At the PBEsol level, BaMgAg₂V₂O₈ [No. 147] shows an E_f of -2.17 eV per atom.
According to HSE06, V₃Se [No. 223] has an E_f of -0.40 eV per atom.
According to vdW-DF2, a 2D sheet of HfTeSe₄ [No. 10] (layer number N = 1) (remark: doubtful: it includes the strain energy of another functional's geometry) has an E_f of -0.49 eV per atom.
According to r2SCAN, Ru₂IrCuAl₂ [No. 123] has an E_f of -0.43 eV per atom.
At the BEEF-vdW level, Sr₂AgPdNi₇Au [No. 187] (remark: doubtful: it includes the strain energy of another functional's geometry) shows an E_f of -0.07 eV per atom.
According to LDA, Cs3AuO [P63/mmc] (remark: doubtful: it includes the strain energy of another functional's geometry) has an E_f of -0.83 eV per atom.
At the PBEsol level, NiGaF₆ [No. 148] (remark: doubtful) shows an E_f of -2.04 eV per atom.
According to vdW-DF-cx, La3IrNi2Zn3 [P-62m] (remark: doubtful: it includes the strain energy of another functional's geometry) has an E_f of -0.39 eV per atom.
According to optPBE-vdW, Sc₄Pt₂AgZn [No. 166] (remark: doubtful: it includes the strain energy of another functional's geometry) has an E_f of -0.83 eV per atom.
According to MACE-MPA-0 (machine-learned potential), Ag₃Zn₃In [No. 176] has an E_f of -0.03 eV per atom.
At the MS-PBEl level, uranium dodecaboride (UB₁₂) [No. 225] (remark: doubtful: it includes the strain energy of another functional's geometry) shows an E_f of -0.25 eV per atom. In the lab, it shows a formation enthalpy of -103.5 kcal/mol (298 K).
According to HSE06, NbRuAl₂ [No. 123] has an E_f of -0.65 eV per atom.
According to BLYP, Cs₄PdPtTe₄ [No. 12] has an E_f of -0.98 eV per atom.
At the HSE06 level, V₄GaC₃ [No. 194] shows an E_f of -0.66 eV per atom.
At the vdW-DF level, NbFeGe [Pnma] (remark: doubtful: it includes the strain energy of another functional's geometry) shows an E_f of -0.14 eV per atom.
According to r²SCAN+rVV10, Ta6FeIr [Pm-3] has an E_f of -0.23 eV per atom.
According to r2SCAN, LiAuHg₄In₂S₈ [No. 6] has an E_f of -0.51 eV per atom.
According to SevenNet-0 (machine-learned potential), magnesium nitride (Mg₃N₂) [No. 167] has an E_f of -0.74 eV per atom. Experimentally, Mg3N2 (Ia-3) has a formation enthalpy of -110.24 kcal/mol, or -0.9561 eV/atom (298.15 K).
At the PET-MAD-S 1.6 (machine-learned potential) level, ordered Hf₁.₅Ti₂.₅Ru [No. 1] shows an E_f of -0.33 eV per atom.
At the r²SCAN+SOC level, ordered Mg₀.₄Zn₀.₆S₀.₂Se₀.₈ [No. 160] (remark: doubtful: it includes the strain energy of another functional's geometry) shows an E_f of -1.10 eV per atom.
According to r²SCAN+D3(BJ), NaTaOCl₄ [No. 12] has an E_f of -2.07 eV per atom.
According to r2SCAN, Zr₄AuIn₃ [No. 123] has an E_f of -0.47 eV per atom.
At the PET-OMat-S+D3(BJ) (machine-learned potential) level, ordered SrYCuSe₀.₅S₀.₅Te₂ [No. 38] shows an E_f of -1.38 eV per atom.
At the r2SCAN level, Ag2HgGeTe4 [I-42m] shows an E_f of -0.12 eV per atom.